chlorinated α-Al2O3(0001), 5.1 Cl (terminal) and 5.1 OH (bridging) per square nanometre, reaction O-H* + AlCl3 → O-AlCl2* + HCl (first ligand exchange), in-plane supercell area of 1.37 nm² by transition-state theory on r²SCAN+rVV10 (remark: this method missed its lab check on barriers; a higher saddle may lie on the way) -> log10(k/s⁻¹) from the adsorbed state at 300 °C -3.5, log10(k/s⁻¹) from the adsorbed state at 400 °C -1.3